Computed values

tetragonal AgSc2AsSe2 (#119), [100] axis strained by +3%, remaining dimensions unchanged; r2SCAN meta-GGA; lowest zone-centre optic mode frequency (negative when imaginary): 34.48 cm⁻¹; orientationally averaged electronic relative permittivity εr,∞: 6.788; n∞ (orientational average): 2.605
B19 VPt; HSE06 hybrid DFT; lowest zone-centre optic mode frequency (negative when imaginary): -42.60 cm⁻¹